Computed values

DFT-HSE06 run on low-density amorphous InGaZnO4 (5.24 g/cm³) containing one interstitial N2 molecule, mean over sites beside voids (remark: a learned potential made the glass; not checked against measurements; a lower hop is often missed; one hop doesn't show how mobile it is; the sites that gave a value needn't be typical) finished: lowest single-hop barrier (charge 0, N2 moves to another place) = 1.84 eV
DFT-HSE06 run on interstitial H in non-crystalline In-Mg oxide of metal ratio In:Mg = 5:1, site average (remark: a learned potential made the glass; not checked against measurements) finished: lowest single-hop barrier (charge +1, the proton moves to another O) = 0.63 eV
DD-PBE0 run on O2 molecule at an interstitial site in amorphous InGaZnO with an In:Ga:Zn ratio of 1:4:1, mean over sites beside voids (remark: a learned potential made the glass; not checked against measurements; it may sooner change its charge at most sites; a lower hop is often missed; one hop doesn't show how mobile it is) finished: lowest single-hop barrier (charge 0, O2 moves to another place) = 2.28 eV
HSE06 (relaxed in HSE06) run on single H trapped at an O vacancy in amorphous In–Sc–O with an In:Sc cation ratio of 5:1, site average (remark: a learned potential made the glass; not checked against measurements; in r2SCAN it would probably ionise first at some sites) finished: lowest single-hop barrier (charge +1, from H on metal to a hydroxyl) = 1.48 eV